DFT results

We ran PBE on HfTa2Nb2C5 (Cm) and found that its density of states N(E) averaged over approximately EF ± 0.2 eV is 0.304 states/eV per atom.
We ran PBE+rVV10L on the Heusler Ni2MgSn(1 1 0) surface (8.6 Å thick) and found that its density of states N(E) averaged over approximately EF ± 0.2 eV is 0.558 states/eV per atom.